r²SCAN run on CsK2LiGe3Si (space group Pnma), (010) surface (remark: perhaps lowered by a distortion) finished: γ_surf = 0.3 J/m²
r²SCAN run on triclinic Li2Mn2GaTe5 (space group P1), (101) surface plane finished: γ_surf = 0.3 J/m²
r²SCAN run on β-Li3PO4 (space group Pmn21), (110) surface finished: γ_surf = 0.6 J/m²
r2SCAN+rVV10 run on tetragonal AgInS2, (102) surface plane finished: γ_surf = 0.6 J/m²